First-principles data

1. Ba3 Bi4 O12 in P4/mmm, #123: r²SCAN net spin moment 0.0 μB per atom
2. Ag1 In4 Se5 in I4/m, #87: r²SCAN theoretical density 6.68 g/cm³, atomisation energy per atom 3.05 eV/atom, electronic density of states at the Fermi level N(E$_{F}$) 0.265 per eV per atom
3. Li4MgPtS4 in P-1, no spin: HSEsol computed band gap E$_{g}$ 1.9 eV
4. ZrSe2 in R-3m: r²SCAN+D4 theoretical density 5.15 g/cm³, energy relative to competing phases 8 meV/atom; vs measured: ZrSe2 (hexagonal, P-3m1): density = 5.48 g/cm³